r²SCAN run on vanadium nitride [P6̄m2, No. 187], cadmium substitutional on nitrogen (remark: a structure wasn't relaxed in its final electronic state) finished: partial charge on cadmium from Bader analysis = -0.19 e, μ(Cd) = 0.22 μ_B, relaxation volume = 18.3 Å^3, shortest cadmium-vanadium distance = 2.30 Å, shortest cadmium-nitrogen distance = 2.65 Å
HSE06 on r²SCAN geometries run on amorphous In-Zn-O with In:Zn = 1:5, Zn atom (bonded to 4 O; 2.51 Å from the defect) at interstitial H (charge -1; as a hydroxyl; nearest metals Zn at 2.5 Å, Zn at 2.5 Å, Zn at 2.6 Å, Zn at 2.7 Å and In at 2.9 Å) (remark: such values missed their lab check; a learned potential made the glass; it may ionize in a larger cell; metals trap two of the electrons, and in HSE06 such forms are almost never as stable as charge +1; includes a lasting rearrangement of the glass) finished: QCC C_Q for Zn-67 = 21.0 MHz
ωB97M-V/SMD//B3LYP-D4 run on TS4 of Si-Ge bond breaking in SiH₂(GeH₃)-GeH₃ (SiGe cluster model) by the HF₂⁻ anion in water, 6 further explicit waters, etchant at 1 mol/L, associative path; at this point: H transfer finished: intrinsic atomic orbital partial charge on the central silicon atom = 0.98 e, IAO charge q(Ge) of the leaving atom = -0.17 e
r²SCAN-D4//ωB97X-D3(BJ) run on exchange reaction MoHF₅(g) + SiH₄(g) → MoH₂F₄(g) + SiH₃F(g) (remark: not checked against measurements; a lower saddle may exist) finished: H(TS) − H(separated reactants) at 298 K on the singlet (S = 0) surface = 53.1 kJ mol⁻¹
transition-state theory with Eckart tunneling on PBE0-D3(BJ)//ωB97X-D3(BJ) run on reaction of SiCl₄ with HBr to form SiBrCl₃ and HCl in the gas phase (remark: the same calculation in ωB97M-V missed its lab check on rates) finished: log₁₀[k_∞(100 °C)/(cm³ molec⁻¹ s⁻¹)] = -34.5, log₁₀[k_∞(200 °C)/(cm³ molec⁻¹ s⁻¹)] = -29.9, log₁₀[k_∞(300 °C)/(cm³ molec⁻¹ s⁻¹)] = -26.8, log₁₀[k_∞(400 °C)/(cm³ molec⁻¹ s⁻¹)] = -24.7
ωB97M-V/C-PCM//B3LYP-D4 run on the aqueous cleavage of the Si-Si bond of Si(OH)3-SiH(SiH3)2 (a cluster model of silicon) by HF, 3 further explicit waters, etchant at 1 mol/L, associative path (remark: this method missed its lab check) finished: ΔG‡(25 °C, largest rise from reactants or any earlier minimum) = 72.1 kJ mol⁻¹, log10 of the pseudo-first-order Eyring rate constant per bond in s⁻¹ at 25 °C and 1 mol/L etchant = 0.2
RPBE run on Si diffusion along the fcc-Rh (001) Σ5 twist grain boundary (remark: the same calculation in r2SCAN missed its lab check) finished: E_m(Si_Rh–V_Rh) along [310] = 0.57 eV, E_m(Si_Rh–V_Rh) along [1̄30] = 0.56 eV, migration energy of the Si interstitial or interstitialcy along [310] = 1.39 eV, migration energy of the Si interstitial or interstitialcy along [1̄30] = 1.41 eV
RPBE run on copper dialuminide [I4/mcm, No. 140], C16, [001](110) shear, all other σ_ij = 0 (remark: the same calculation in r2SCAN missed its lab check; in r2SCAN an instability sets in before the peak) finished: theoretical shear strength at the first true-stress peak = 7.29 GPa
HSE06 on r²SCAN geometries run on a-Ga₂O₃, Ga atom (bonded to 4 O at 1.83 to 1.90 Å), defect-free quenched configuration #8 (remark: such values missed their lab check; a learned potential made the glass) finished: C_Q(⁷¹Ga) = 12.9 MHz
HSE06-D3(BJ)//r²SCAN+rVV10 run on OH/H-terminated Si(100)-(2×1) (one of each per dimer, all OH on the same side of the dimer row), reaction O-H* + Ti(NMe2)4 → O-Ti(NMe2)3* + HNMe2 (first ligand exchange), slab area 1.18 nm² per cell (remark: its k-points omit Γ, so the gap may be too wide) finished: slab ε_LUMO referenced to the vacuum level (after the step, any evolved gas removed) = -2.64 eV
PW6B95-D3(BJ)//ωB97X-D3(BJ) run on the gas-phase ligand exchange NbH2F3 + BH3 → NbH3F2 + BH2F (remark: not checked against measurements) finished: reaction enthalpy ΔH_r (298 K) = -25.9 kJ mol⁻¹
HSE06 run on α-Al2O3 [R-3c], Ca on Al's site next to F on O's site, charge -1, spin 1/2, about C1 symmetry, nucleus: Al with 5 O at 1.83 to 2.03 Å, with the most spin (remark: this charge is never the stable one) finished: ²⁷Al quadrupolar coupling constant = -8.86 MHz, quadrupole asymmetry parameter = 0.24, Voronoi atomic spin population ρ = 0.322 electrons, l = 0 projected spin population in the atom's PAW sphere = 0.080 electrons, l = 1 component of the spin population in the atom's PAW sphere = 0.068 electrons, d-projected spin magnetization within the atom's PAW sphere = 0.018 electrons